DFT results

According to PBEsol, neutral antisite C on the Si sublattice (C_Si) (next to 4 Ge) in tetragonal Si3CGe2 [I-4m2] (30-atom cell, from the pure elements) has a defect formation energy of 1.15 eV.

According to SevenNet-0 (machine-learned potential), a neutral Sc monovacancy (V_Sc) in delafossite ScCuO2 [R-3m] (28-atom cell, from the pure elements) has a defect formation energy of 9.04 eV.

At the PBE level, a neutral O monovacancy (V_O) in tetragonal GeO2 (24-atom cell, Ge-rich) shows a defect formation energy of 1.90 eV.

According to LDA, a neutral Te monovacancy (V_Te) (6-fold site) in rhombohedral Sb2Te3 [R-3m] (35-atom cell, Te-rich) (remark: doubtful: it includes the strain energy of another functional's geometry) has a defect formation energy of 1.74 eV.